{"formula": "reaction 1/2 [CoCl2]2(g) + HCHO(g) → Co(s) + CO(g) + 2 HCl(g)", "xc": "rev-vdW-DF2", "remark": "this method missed its lab check, putting depositions too far uphill", "ΔE_elec of reaction [eV]": -0.31, "ΔG at 200 °C with each gas at 1 bar [eV]": -1.26, "ΔG at 300 °C with each gas at 1 bar [eV]": -1.42, "ΔG at 400 °C with each gas at 1 bar [eV]": -1.59}
{"formula": "reaction Nb(CH3O)5(g) + 2 SiH3N(CH3)2(g) → NbSi2(s) + 2 CH3NCH2(g) + 5 CO(g) + 23/2 H2(g)", "xc": "optB88-vdW//rev-vdW-DF2", "remark": "this method missed its lab check, putting depositions too far uphill", "ΔE_elec of reaction [eV]": 12.46, "ΔG at 200 °C with each gas at 1 bar [eV]": 0.72, "ΔG at 300 °C with each gas at 1 bar [eV]": -1.24, "ΔG at 400 °C with each gas at 1 bar [eV]": -3.22}